DFT results

Formula, Case, Functional, Remark, Result
MgSiO3 with an amorphous structure, "reaction Mg-O + H2O → Mg-OH + H-O of one molecule with one Mg-O bond, at one 3.04 Å bond picked as typical, with the attacked Mg bonded to 5 O, and the leaving O to 2 Si at angles of 77° and 149° to the bond, with the molecule beside it, before it reacts", r²SCAN+rVV10, a learned potential made the glass; other bonds change too, partial charge of the attacked magnesium from Bader analysis 1.72 e; partial charge (Bader) on the leaving O -1.64 e; Bader charge on the O atom of the molecule -1.33 e; Bader charge on the transferred H atom 0.65 e
amorphous MgAl2O4, "reaction Mg-O + H2O → Mg-OH + H-O of one molecule with one Mg-O bond, at one 2.05 Å bond picked as typical, with the attacked Mg bonded to 5 O, and the leaving O to 3 Al and 1 Mg at angles of 96°, 111° and 114° to the bond, before the molecule comes", r²SCAN+rVV10, a learned potential made the glass, partial charge of the attacked magnesium from Bader analysis 1.69 e; partial charge (Bader) on the leaving O -1.68 e
CaMgSi2O6 with an amorphous structure, "reaction Mg-O + H2O → Mg-OH + H-O of one molecule with one Mg-O bond, at one 2.01 Å bond picked as typical, with the attacked Mg bonded to 6 O, and the leaving O to 1 Si, 2 Mg and 1 Ca at angles of 100°, 110° and 126° to the bond, with the molecule beside it, before it reacts", r²SCAN+rVV10, a learned potential made the glass; other bonds change too, partial charge of the attacked magnesium from Bader analysis 1.69 e; partial charge (Bader) on the leaving O -1.60 e; Bader charge on the O atom of the molecule -1.34 e; Bader charge on the transferred H atom 0.64 e